DFT results

Al7As3InP5 (Cm, #8) by DFT-PBEsol -> hole mass (harmonic mean over directions) 0.290 m_e